DFT results

1. Al(C2H5)F2 adsorbed on Al/Co-terminated CoAl(110): rev-vdW-DF2 minimum adsorbate–surface Al–Co distance 2.38 angstrom, shortest aluminum-aluminum bond from adsorbate to surface 2.83 angstrom, minimum adsorbate–surface F–Al distance 1.92 angstrom, intra-adsorbate Al–C bond length 1.96 angstrom, adsorbate C–C bond length 1.53 angstrom, length of the longest Al-F bond within the adsorbed species 1.84 angstrom